## a single In adatom at a B step (with a triangular microfacet) of Au(111)
transition-state theory on RPBE with r²SCAN+rVV10's prefactor results
remark: the same calculation in r2SCAN+rVV10 missed its lab check on barriers
rate per path of hopping along the step's foot (25 °C): 6.3e+10 s⁻¹

## a single Mn adatom at a close-packed step of Ag(100)
transition-state theory on PBEsol with r²SCAN+rVV10's prefactor results
remark: the same calculation in r2SCAN+rVV10 missed its lab check on barriers
rate per path of hopping along the step's foot (25 °C): 510000 s⁻¹
rate per path of hopping along the step's foot (100 °C): 1.2e+07 s⁻¹
rate per path of hopping along the step's foot (250 °C): 4.4e+08 s⁻¹
rate per path of hopping along the step's foot (400 °C): 3.2e+09 s⁻¹